First-principles data

HISS predicts that the (110) surface of Mg3Pd2In (P4/mmm) (8.7 Å film) has a N(E) within ~0.2 eV of E$_F$ of 0.345 states/eV per atom. TM gives Ca substituting for Mg (CaMg) in MgRhSb (F$\bar{4}$3m) (1 out of 8) a N(E) within ~0.4 eV of E$_F$ of 0.596 states/eV per atom. HSE06 hybrid DFT gives B substituting for Al in AgAlO2 (P63/mmc) (1 in 8) a calculated max. energy gap near E$_F$ of 2.617 eV and a calculated E$_{LUMO}$ − E$_{HOMO}$ of 2.617 eV. In the lab, undoped AgAlO2 (β, cristobalite type) shows a band gap of 2.83 eV. rVV10 gives a 2D form of Ag$_2$RhBr$_6$ (P$\bar{3}$1m) (1-layer) an E$_f$ of -0.52 eV atom⁻¹. DFT (PBEsol) gives the CoAu$_2$AgIn(11$\bar{2}$0) surface (P3m1) (4.3 Å thick) a N(E) within ~0.2 eV of E$_F$ of 0.741 states/eV per atom, a spin polarization near E$_F$ of -60.56 % and a largest atomic spin magnetic moment of 1.554 Bohr magnetons. SG4 gives PdTl$_2$ (I4/mcm) a N(E) within ~0.2 eV of E$_F$ of 0.423 states/eV per atom. DFT (PBEsol) gives neutral antisite vanadium on the Ta sublattice (site 3 of 5) in Ta$_5$VC$_3$ (P3m1) (36 atoms per supercell, pure elements as reference) a defect formation energy of 0.42 eV. r2SCAN+SOC gives a neutral Au-site vacancy (VAu) (9-fold site) in BaAu$_3$Si (I4mm) (25-atom simulation cell) a N(E) within ~0.4 eV of E$_F$ of 0.374 states/eV per atom. r2SCAN+rVV10+SOC gives the LaCuAuGe$_2$(1 0 0) surface (I$\bar{4}$m2) (6.4 Å thick) a N(E) within ~0.2 eV of E$_F$ of 0.518 states/eV per atom. r2SCAN meta-GGA gives Fe$_5$PtPd$_4$ (P4/mmm) a magnetic moment of 1.76 μB/atom. SevenNet-0 (machine-learned potential) gives In substituting for Al (InAl) (site 1 of 2) in ScAlN$_2$ (P3m1) (1 out of 8) a substitutional energy of 2.89 eV. r2SCAN meta-GGA gives As substituting for Se (next to 6 Pb) in Pb3SnS2Se2 (Pmm2) (1 in 8) an a-axis length of 4.286 Å, a cell parameter along the b axis of 6.038 Å, a lattice constant c of 8.505 Å, an average bond length at the dopant site (6 nearest neighbors) of 2.981 Å and a relative variation of the volume per atom of -0.961 %. optPBE-vdW gives As substituting for Sn (AsSn) in GeSi$_3$C$_3$Sn (Pm) (1 out of 4) a N(E) within ~0.4 eV of E$_F$ of 0.075 states/eV per atom. r2SCAN+D3(BJ) predicts that Ti$_3$TaN (Pm$\bar{3}$m) has a N(E) within ~0.4 eV of E$_F$ of 0.579 states/eV per atom. DFT (PBEsol) predicts that LaCu3Ge2 (P63/mmc) has a compression modulus of 108 GPa. MACE-MPA-0 (machine-learned potential) gives Ru7Co3 (P-6m2) a Voigt–Reuss–Hill shear modulus of 166.2 GPa, a Young's modulus (Voigt–Reuss–Hill average) of 416.1 GPa, a c$_{11}$ of 542.2 GPa, a c$_{12}$ of 168.3 GPa, a c$_{13}$ of 149.6 GPa and a c$_{33}$ of 500.4 GPa. r2SCAN meta-GGA gives ScIr$_2$As$_2$ (Fmmm) a cell volume per atom of 17.2 Å³ per atom. HSEsol gives a (100)-oriented film of RbIn$_4$I$_5$ (approx. thickness: 11 Å, orientation: {310} (parent cubic basis), substitution: Tl for outermost In) an ionisation energy of 4.86 eV. DFT (PBEsol) predicts that Y$_2$NiAl$_4$Si$_2$ (I4/mmm) has a lowest optical-branch frequency at the BZ center (negative for an imaginary mode) of 102.8 cm^-1. DFT-LDA gives PtPd3Te4Se4 (Cm) (remark: doubtful: it includes the strain energy of another functional's geometry) an E$_f$ of -0.37 eV atom⁻¹. DFT (PBEsol) gives Ga substituting for Al (GaAl) (7-fold site) in SrCu$_2$Al$_3$ (Cmcm) (1 out of 12) a N(E) within ~0.4 eV of E$_F$ of 0.247 states/eV per atom. r2SCAN meta-GGA gives La$_2$Au$_2$Al (P4/mbm) a N(E) within ~0.4 eV of E$_F$ of 0.677 states/eV per atom. DFT (PBEsol) gives Co substituting for Al (CoAl) in Cu$_3$AlTe$_4$ (P$\bar{4}$3m) (1 out of 4) (remark: doubtful) a substitutional energy of 0.97 eV. r2SCAN+rVV10 predicts that Pb substituting for Al (PbAl) (site 1 of 2) in D022 TiAl$_3$ (1 out of 27) has a substitutional energy of 1.53 eV.